Calculated properties

HSE06-D3(BJ)//r2SCAN+rVV10 predicts that the etch step (*O)2SiF2 + HF(g) + HF(g) → (*O)SiF3 + *OH + HF(g) (HF breaking the Si-O back bond, with a second HF as the proton's relay; once the site has reacted with 1 HF) on amorphous SiO<sub>2</sub> with 4.1 × 10¹⁴ F atoms/cm² (at the Si atom initially bonded to two F (1.56, 1.57 Å) and two O (1.60, 1.60 Å), 1.60 Å bond cleaved, 1.45 nm² surface cell) (remark: not checked against measurements; one patch of a glass that a learned potential made; one site of one small amorphous model; the surface is metastable, as it has a lower form) has a combined adsorption energy E<sub>ads</sub> of both molecules in the pre-reaction complex (negative if favourable) of -0.74 eV, an overall reaction energy (isolated reactants to isolated products) of -0.60 eV, a final-state energy relative to the separated reactants (products still adsorbed) of -0.96 eV and a desorption energy of the gas-phase product of 0.36 eV.
r2SCAN+rVV10 gives the etch step (*Ge)2(*GeBr)GeBr + H2O(g) + H2O(g) → (*Ge)2(*GeBr)Ge(OH) + HBr(g) + H2O(g) (H2O replacing Br, with a second H2O as the proton's relay) on germanium (100) surface in the 2×1 reconstruction with one bromine atom at each end of every dimer (periodic slab with a lateral area of 1.28 nm²) (remark: not checked against measurements) a combined adsorption energy E<sub>ads</sub> of both molecules in the pre-reaction complex (negative if favourable) of -1.01 eV, an overall reaction energy (isolated reactants to isolated products) of 0.71 eV, a final-state energy relative to the separated reactants (products still adsorbed) of -0.10 eV and a combined desorption energy of the two volatile products of 0.81 eV.
HSE06-D3(BJ)//r2SCAN+rVV10 gives the etch step (*N)2(*NH)Si(SH) + HF(g) + H2O(g) → (*N)2SiF(SH) + *NH2 + H2O(g) (HF breaking the Si-N back bond (to *NH), with H2O as the proton's relay) on (0001) surface of β-Si<sub>3</sub>N<sub>4</sub> terminated by NH<sub>2</sub> (6.0 nm⁻²) and NH (6.0 nm⁻²) (periodic slab with a lateral area of 1.50 nm²) (remark: not checked against measurements; a proton is already shared or passed in the adsorbed state) a combined adsorption energy E<sub>ads</sub> of both molecules in the pre-reaction complex (negative if favourable) of -1.26 eV.